Computed values

Calculations on a sheet of Nb3WTe6S2 with r2SCAN meta-GGA yield a D(E) averaged from about 0.4 eV below to about 0.4 eV above EF of 0.478 states/eV per atom and a mixing energy relative to isostructural W₂Te₃S and Nb₂Te₃S sheets of -4.833 meV/atom.